First-principles data

bare Cu(111) surface, reaction SiMe2Cl2 → SiMe2Cl* + Cl* (SiMe2Cl2 = dichlorodimethylsilane), simulation cell cross-section 0.88 nm² by rev-vdW-DF2//r²SCAN+rVV10 (remark: r2SCAN+rVV10 missed its lab check on barriers) => ETS − EIS, with the adsorbed state as initial state (IS) 0.90 eV, ETS − E(separated reactants) 0.51 eV
bare W(110) surface, reaction [C6H5O]* + HfCl4 → Cl* + [C6H5O]HfCl3* at a full inhibitor layer of phenol (bound by phenol → C6H5O* + ½ H2; 2.7 per nm²), cell footprint 1.48 nm², gas pressure set to 10 Pa by transition-state theory on optB88-vdW//r²SCAN+rVV10 (remark: not checked against measurements; from a constrained structure, not a true saddle; the top may be a constrained point on the way into the layer; with estimated vibrations) => Arrhenius activation energy Ea with the adsorbed state as initial state, T = 250 °C 0.30 eV, log10 of the rate constant from the adsorbed state in s⁻¹ at 250 °C 10.5, log10 kr (reverse reaction, kr in s⁻¹) at 250 °C 5.5, log10 of the forward rate per site in s⁻¹ at 250 °C, ignoring the reverse reaction 4.0
amorphous HfO2 surface with an OH density of 6.7 nm⁻², SiCl4 adsorbed, simulation cell cross-section 1.19 nm² by transition-state theory on ωB97M-V//r²SCAN+rVV10 (remark: not checked against measurements; one patch of a glass that a learned potential made) => activation energy of non-dissociative desorption at 250 °C (Arrhenius) 1.41 eV, log10 k_des (k_des in s⁻¹) for desorption of the intact molecule at 150 °C 1.4, log10 k_des (k_des in s⁻¹) for desorption of the intact molecule at 250 °C 4.6, log10 k_des (k_des in s⁻¹) for desorption of the intact molecule at 350 °C 6.8, log10 k_des (k_des in s⁻¹) for desorption of the intact molecule at 450 °C 8.3
bare Ru(0001) surface, bis(hexafluoroacetylacetonato)copper adsorbed on a full inhibitor layer of (dimethylamino)trimethylsilane (bound by SiMe3(NMe2) → SiC5H14N* + ½ H2; 1.9 per nm²), cell footprint 1.57 nm², gas pressure set to 10 Pa by transition-state theory on r²SCAN+rVV10 (remark: not checked against measurements; the adsorbed precursor is ionized, so this holds only at about one per cell; with estimated vibrations) => log10 of the equilibrium site occupancy (fraction of sites) by the intact molecule at 250 °C, neglecting reactions -4.2
TiN (100), bare, reaction GaCl3 → GaCl2* + Cl* at a full inhibitor layer of butanethiol (bound by BuSH → C4H9S* + ½ H2; 5.6 per nm²), cell footprint 1.78 nm², gas pressure set to 10 Pa by transition-state theory on optB88-vdW//r²SCAN+rVV10 (remark: not checked against measurements; from a constrained structure, not a true saddle; the inhibitors move aside, over an unknown barrier; the reference layer relaxed to a lower form; the top may be a constrained point on the way into the layer; with estimated vibrations) => log10 of the rate constant from the adsorbed state in s⁻¹ at 250 °C -2.6
amorphous SiO2 with 4.1 OH per nm², reaction O-[C10H23Si]* + HfCl4 → O-HfCl3* + [C10H23Si]Cl at a full inhibitor layer of (dimethylamino)dimethyl(octyl)silane (bound by SiMe2(nOct)(NMe2) + H* → SiC10H23* + C2H7N; 2.8 per nm²), less one molecule per cell,, 1.45 nm² cell, gas at 10 Pa by transition-state theory on rev-vdW-DF2//r²SCAN+rVV10 (remark: not checked against measurements; an unconfirmed saddle; one patch of a glass that a learned potential made; the reference layer relaxed to a lower form; the separated products may be too high; the slab has a lower form; with estimated vibrations) => log10 of the site-normalised net rate (s⁻¹) at 150 °C, parallel reactions not considered -16.7, log10 of the site-normalised net rate (s⁻¹) at 250 °C, parallel reactions not considered -13.6, log10 of the site-normalised net rate (s⁻¹) at 350 °C, parallel reactions not considered -11.5
bare Mo(110) surface, reaction MoO2Cl2 → MoO2Cl* + Cl* at a full inhibitor layer of tris(dimethylamino)(methyl)silane (bound by SiMe(NMe2)3 → SiC5H15N2* + C2H6N*; 1.3 per nm²), less one molecule per cell,, cell footprint 1.54 nm², gas pressure set to 10 Pa by transition-state theory on optB88-vdW//r²SCAN+rVV10 (remark: not checked against measurements; an upper limit; with estimated vibrations) => log10 of the site-normalised net rate (s⁻¹) at 250 °C, parallel reactions not considered 4.2, log10 of the site-normalised net rate (s⁻¹) at 400 °C, parallel reactions not considered 4.2, log10 of the site-normalised net rate (s⁻¹) at 550 °C, parallel reactions not considered 4.1
amorphous Al2O3 surface with an OH density of 7.2 nm⁻², reaction Si2H6 → SiH2(SiH3)* + H* (with one of the surface's OH pulled off it and onto the Si, so that the unit has no bond to the surface), cell footprint 1.11 nm², gas pressure set to 10 Pa by transition-state theory on ωB97M-V//r²SCAN+rVV10 (remark: r2SCAN+rVV10 missed its lab check on sticking probabilities; a lower path may exist; includes a surface proton's move; one patch of a glass that a learned potential made; the saddle may be that of another motion; the slab has a lower form; with estimated vibrations) => log10 of the rate constant from the adsorbed state in s⁻¹ at 250 °C -2.6
native oxide of molybdenum, modeled as amorphous MoO3 with 4.1 OH per nm², reaction [C6H6N]* + Ru(EtCp)2 → EtCp* + [C6H6N]Ru(EtCp) (Ru(EtCp)2 = bis(ethylcyclopentadienyl)ruthenium) at a full inhibitor layer of aniline (bound by aniline + OH* → C6H6N* + H2O; 2.7 per nm²), simulation cell cross-section 1.46 nm² by optB88-vdW//r²SCAN+rVV10 (remark: not checked against measurements; a structure isn't fully relaxed; from a constrained structure, not a true saddle; one patch of a glass that a learned potential made) => ETS − E(separated reactants) 0.94 eV, ETS − EIS, with the adsorbed state as initial state (IS) 2.22 eV
amorphous Si3N4 with 4.3 NH2 and 4.3 NH per nm², carrying the product of N-H* + Ru(cymene)(chd) → N-Ru(cymene)(chd·H)*, reaction Ru(cymene)(chd·H)* + H2 → RuH(cymene)(chd·H)* + H* (with that H on an atom that held the fragment), cell footprint 1.16 nm², gas pressure set to 10 Pa by transition-state theory on r²SCAN+rVV10 (remark: not checked against measurements; a lower path may exist; its edge-sharing tetrahedra may be unusually reactive; one patch of a glass that a learned potential made; the product can fall back, so it assumes a further step that takes 1 s; the reference surface relaxed to a lower form; the slab has a lower form; the surface rearranged as it relaxed; with estimated vibrations) => log10 of the site-normalised net rate (s⁻¹) at 150 °C, parallel reactions not considered -14.0, log10 of the site-normalised net rate (s⁻¹) at 250 °C, parallel reactions not considered -13.5, log10 of the site-normalised net rate (s⁻¹) at 350 °C, parallel reactions not considered -13.2, log10 of the site-normalised net rate (s⁻¹) at 450 °C, parallel reactions not considered -13.0